Task: estimate the SevenNet-l3i5 (machine-learned potential) result for LaYCu2O4 [P-3m1].
Answer: B_0 107 GPa

Q: What does r²SCAN give for La3RuPb [Pm-3m]?
A: The B_0 is 54 GPa.

Task: estimate the HSE06 result for Pd5Ag2Se [I4mm].
Answer: B_0 111 GPa

Task: estimate the rev-vdW-DF2 result for MgAl2SnO6 [P-3m1].
Answer: B_0 88 GPa